Computed values

- amorphous Si1O0.44N1.04 on 4H-SiC: r2SCAN with hybrid band edges (remark: a learned potential made the glass; this method failed a lab check: barrier for electrons) conduction band offset (barrier for electrons) 2.031 eV
- YIn₃ contact to BAs (001): r2SCAN with HSE06 band edges (remark: this method failed its lab check) E_c − E_F at the interface 0.95 eV, E_F − E_v at the interface 0.81 eV
- orthorhombic LaOS (201)/tetragonal MgF₂ (100) interface: r2SCAN+rVV10 work of separation per unit area 0.84 J/m², smallest cross-interface atomic separation 1.94 Å, interface dipole -1.65 eV
- tetragonal Pb₂ZrTiO₆ (110) [perovskite (100)] with a cubic MgAl₂O₄ (100) overlayer: r2SCAN+rVV10 with HSE06 band edges valence-band edge of MgAl₂O₄ above that of Pb₂ZrTiO₆ -2.55 eV